At the r²SCAN level, orthorhombic intermetallic MnNi5 in Cmmm, no. 65 (+2.25% shear strain between [100] and [010]) shows a lowest zone-center optical phonon frequency (negative if imaginary) of 187.4 cm-1.

At the GGA-PBEsol level, trigonal Al3In3Sb2As4 in P3m1, no. 156 (at 3 GPa) shows a lowest zone-center optical phonon frequency (negative if imaginary) of 27.23 cm-1.